Computed values

Within DFT (PBEsol), trigonal GaAlPSb(11-20) surface in P3m1 (6.1 Å film) is found to have a CBM depth below vacuum of 4.7 eV.
Within r2SCAN+D4, monoclinic In2GaSb2As(010) surface in Cm (4.5 Å film) is found to have a CBM depth below vacuum of 3.7 eV.
Within HSE06@PBE, a sheet of GeBiSbTe4 is found to have a CBM depth below vacuum of 4.1 eV.
Within DFT (LDA), a sheet of rhombohedral GeSb2Se4 in R3m (1 layer) (remark: doubtful) is found to have a CBM depth below vacuum of 5.5 eV.
Within DFT (LDA), a sheet of 2H-SnS2 in P-3m1 (1 layer) is found to have a CBM depth below vacuum of 5.5 eV. As measured, SnS2 (P-3m1) has an electron affinity of 4.16 eV (single crystal, 300 K, slight surface contamination, possible band bending, XPS and IPES).
A sheet of monoclinic SnPtSe4 in C2/c (2 layers) was studied in DFT (PBE), where its CBM depth below vacuum equals 4.5 eV.
trigonal LiCuClBr(11-20) surface in P3m1 (11.6 Å film) was studied in hybrid DFT (HSE06), where its CBM depth below vacuum equals 2.6 eV.
Within DFT (PBE), rhombohedral Ag2ClBr(11-20) surface in R-3m (7.9 Å film) is found to have a CBM depth below vacuum of 4.6 eV.